Computed values

Mg1 O3 Sn2 [Pnma] by r2SCAN meta-GGA -> computed VBM–CBM gap 1.3 eV
C2 O4 Sn1(1 1 -1) [C2/c], SnO termination above O by r²SCAN+rVV10 -> vertical relaxation of surface tin (negative towards the centre of the slab) -0.03 Å, vertical relaxation of surface oxygen (negative towards the centre of the slab) 0.03 Å
wurtzite ZnO [P63mc], vacancy of O next to interstitial H by HSE06 hybrid DFT (remark: the atom fills the vacancy) -> metastable (2+/+) CTL above the VBM 0.16 eV, metastable (2+/+) CTL below the CBM 2.37 eV
Co0.5Ir0.5Al [Pm-3m], random alloy by r2SCAN meta-GGA -> alloy formation energy relative to the end members -3.0 meV per atom, alloy interaction parameter -0.024 eV per shared site, density 10.1 g/cm3, (V − V_Vegard)/V_Vegard 1.5 %
Cu2 Ga1 In1 Se2 Te2(1 1 -1) [C2], Se termination above In and, on the other side, Cu termination above Te by r²SCAN+rVV10 -> average surface energy 0.52 J/m^2, mean direction-averaged surface stress (tensile positive) 0.2 N/m
Ba7 Ca2 Cr2 Mn3 O20(0 0 1) [C2/m], O termination above half a layer of Ba and Cr, from the bulk band edges by r²SCAN+U -> E_vac − E_VBM 4.0 eV
As1 P1 Si1 Zn1 [I212121], antisite arsenic on the phosphorus sublattice (AsP), in the growth regime where the defect forms most readily by r²SCAN with HSE06 band edges -> formation energy at the VBM for charge state 0 0.03 eV
stannite Ag2ZnSnS4, small electron polaron by r2SCAN meta-GGA (remark: no self-trapped carrier was found) -> energy gain of the trapped state over the delocalized state 0.00 eV
Ge1 Sb2 Te4 [R3m], tin dopant on an antimony site (SnSb), lattice site 3a (0 0 0.57), growth environment most favourable for its incorporation by r²SCAN+rVV10 with HSE06 band edges -> ΔH_f (E_F = E_VBM + E_g/2) -0.29 eV
BaIn2O4 [P21/c], neutral In vacancy, site 4e at 0.44 0.25 0.45, In-rich by r2SCAN meta-GGA -> E_f 6.5 eV
Co1 Fe5(11-20) [P-3m1], Co1 Fe5 termination above Co1 Fe5 by r2SCAN meta-GGA -> vertical relaxation of surface iron (negative towards the centre of the slab) 0.00 Å, vertical relaxation of surface cobalt (negative towards the centre of the slab) -0.10 Å
Si0.025Zr0.975O2 [P21/c], random solid solution by r2SCAN meta-GGA -> avg. NN spacing (Zr–O) 2.17 Å, avg. NN spacing (Si–O) 2.05 Å
TeSe2 [R-3m] by r²SCAN+rVV10 -> single-layer ionization energy (IE) 5.73 eV, E_vac − E_CBM (monolayer) 5.06 eV, layer thickness d (between outermost atomic centres) 3.32 Å, strain ε of the layer when freed from the bulk -0.2 %, bulk interlayer spacing 6.26 Å, shortest distance between atoms in adjacent layers 3.71 Å
Cs2Ni3S4 [P63/mmc], F on S's site, site 4f at 1/3 2/3 0.65 by r²SCAN+rVV10 with HSE06 band edges -> (+/0) CTL above the VBM 0.82 eV, (+/0) CTL below the CBM 1.56 eV, (0/-) CTL above the VBM 1.97 eV, (0/-) CTL below the CBM 0.41 eV
CuAu-ordered CuAlS2, antisite copper on the aluminum sublattice (CuAl) by DD-RSH-CAM -> (-/2-) CTL above the VBM 2.44 eV, (-/2-) CTL below the CBM 1.07 eV
monoclinic HfO2, complex formed by a carbon dopant on an oxygen site and a nitrogen dopant on an oxygen site (CO–NO) by r2SCAN meta-GGA (remark: C_O–N_O(+7) may not be converged; a level of C_O–N_O may be missing) -> metastable (7+/6+) CTL above the VBM -0.17 eV